DFT results

Task: estimate the r²SCAN+rVV10 result for Ba6Bi2PS [P2_1/c, No. 14].
Answer: electrons per atom (filled shells, P 3p) 5.0, band centre from the Fermi level (filled shells, P 3p) -1.98 eV, electrons per atom (filled shells, S 3p) 5.5 and band centre from the Fermi level (filled shells, S 3p) -3.80 eV

Q: What does r²SCAN+U give for CaLaTi2O6 [P2]?
A: The nearest neighbours (Ti–O) is 1.95 Å, the nearest neighbours (Ca–O) is 2.37 Å and the nearest neighbours (La–O) is 2.38 Å.

Q: What does r²SCAN give for yttrium sulfofluoride [R-3m, No. 166]?
A: The field gradient Vzz (S) is 1.25 ×10²¹ V/m², the field gradient's asymmetry (S) is 0.00, the quadrupole coupling size (S) is 2.10 MHz, the highest NQR line (S) is 1.05 MHz, the field gradient Vzz (F) is -2.13 ×10²¹ V/m² and the field gradient's asymmetry (F) is 0.00.

Task: estimate the r²SCAN result for NH4GdP4O12 [C2/c, No. 15].
Answer: bulk over shear modulus 1.15, longitudinal sound speed 4.92 km/s, transverse sound speed 3.13 km/s, mean sound speed 3.44 km/s, Debye temperature 461 K and minimum lattice thermal conductivity 1.3 W/(m K)